Calculated properties

r2SCAN meta-GGA predicts that AcRhZn [Pnma, No. 62] has a ΔHf of -0.6 eV atom⁻¹.
r2SCAN meta-GGA gives Er3Pt2 [P-3m1, No. 164] a cell volume per atom of 24 Å3/atom.
r2SCAN+rVV10 gives Ag2Cd3Cl8 [R-3m, No. 166] a ΔHf of -1.1 eV atom⁻¹.
rev-vdW-DF2 gives a (0001)-oriented surface of Ca2PbI6 [P-31m, No. 162] an ionization energy of 6.6 eV.
r2SCAN+rVV10 predicts that a (001)-oriented surface of Y2CuO2Br3 [Pm, No. 6] (another cut) has a surface energy σ of 0.1 J m⁻².
HSE06 hybrid DFT gives Ag2SiSe3 [P-1, No. 2] a calculated minimum vertical gap between the valence and conduction bands of 2.34 eV.
PBEsol gives 4H-SiC with the addition of 1 C and 1 N and the removal of 2 Si (structure 046237) a total energy change from the initial state of -7.41 eV.
ΔSCF r2SCAN with transition dipole from the orbitals gives the diamond NV⁻ colour centre an excited-state radiative lifetime of 21.1 ns.